DFT results

Q: What does r²SCAN+rVV10 give for the reaction Ru(tmm)(CO)3 → Ru(tmm)(CO)2* + CO (Ru(tmm)(CO)3 = tricarbonyl(trimethylenemethane)ruthenium) on TiN(111), with a full layer of NH in the places of the next N (0.93 nm² cell) (remark: not checked against measurements; a product has no bond to the surface, and might desorb)?
A: The reaction energy (from the separated reactants to the adsorbed products) is 0.91 eV, the reaction energy (from the separated reactants to the separated products) is 1.12 eV and the desorption energy of the gaseous product is 0.21 eV.

Task: estimate the transition-state theory on ωB97M-V//r²SCAN+rVV10 result for the reaction C4H10O3P* + H* → BuPO3H2 at a full inhibitor layer of butylphosphonic acid (bound by BuPO3H2 + OH* → PC4H10O3* + H2O; 1.4 per nm²) on amorphous WO3 with 4.1 OH per nm² (a model of tungsten's native oxide) (1.46 nm² cell) (remark: r2SCAN+rVV10 missed its lab check on layers' densities and losses; one patch of a glass that a learned potential made; the reference surface relaxed to a lower form).
Answer: Arrhenius activation energy of the forward reaction (250 °C) 0.14 eV, log10 of the rate constant of the forward reaction in s⁻¹ (250 °C) 11.6, log10 of the reverse rate constant in s⁻¹ (250 °C) 12.9, Arrhenius activation energy of desorption of the gaseous product (250 °C) 2.44 eV and log10 of the rate constant of desorption of the gaseous product in s⁻¹ (250 °C) -2.4